First-principles data

formula & symmetry & case & method & electron affinity [eV] & expt. \\
\hline
caesium oxide & R-3m & (11-20) surface plane, slab thickness = 6.4 Å & PBE+D3(BJ) & 1.6 & Cs2O (R-3m): electron affinity = 0.6 eV (approximate) \\
ordered Ga₀.₅Al₀.₅Bi & P3m1 & (11-20) surface plane, slab thickness = 8.9 Å & r²SCAN & 3.7 & - \\